Computed values

At the HSE06 level, tetragonal LiAgB2S4 (space group I-4) shows a V/N of 15.4 Å^3/atom. According to PBEsol, hexagonal LaAg2Al3 (space group P6/mmm) has a room-temperature resistivity of 18.4 micro-ohm cm. According to r2SCAN, ScNb5 (space group Cmmm) has a V/N of 18.7 Å^3/atom. According to evGW0@r2SCAN, monoclinic K2GeBr4 (space group C2/m) has a calculated direct band gap of 4.377 eV. At the HSE06 level, orthorhombic Bi4S3O4 (space group Amm2) shows a formation energy of -0.78 eV/atom. According to PET-OMat-S (machine-learned potential), Ni2CuAl3 (space group Cmmm) has a V/N of 12.4 Å^3/atom. According to HSE03, cubic CrAu3 (space group Pm-3m) (remark: not the ground state) has a V/N of 17.4 Å^3/atom. According to PBEsol, tetragonal Hg2SnSiP4 (space group I-4) (remark: doubtful) has an orientation-averaged phonon thermal conductivity at room temperature of 2.929 W/(m K), a phonon thermal conductivity along the c-axis at room temperature of 2.528 W/(m K) and a direction-averaged lattice contribution to the thermal conductivity at room temperature with every element isotopically pure of 2.962 W/(m K). According to HSE06, monoclinic InTaSe4 (space group P2/c) (under uniaxial strain of +1% in the [100] direction) (remark: doubtful) has a calculated band-gap energy of 0.31 eV. According to PBEsol, rhombohedral ZrGe4SiN8 (space group R3m) has a conduction-band effective mass of 0.28 m₀. According to LDA, tetragonal Mg2LiGaS4 (space group I-42m) has a V/N of 20.9 Å^3/atom. At the PBEsol level, monoclinic AlB5P5As (space group Pm) (under uniaxial strain of +1% in the [010] direction) shows a lowest zone-centre optic mode frequency (negative when imaginary) of 29.32 cm⁻¹.